DFT (PBEsol) run on Fe₅ZnO₈ (space group F4̄3m, cubic) finished: spin polarisation near the Fermi level = -26.82 %, largest spin moment on one atom = 3.691 μB
PET-OMat-S (machine-learned potential) run on WMo₃S₆Se₂ (space group P3m1, trigonal), neutral Mo monovacancy (site 1 of 3), 36-atom cell, from the pure elements (remark: doubtful: it includes the strain energy of another functional's geometry) finished: formation energy = 6.05 eV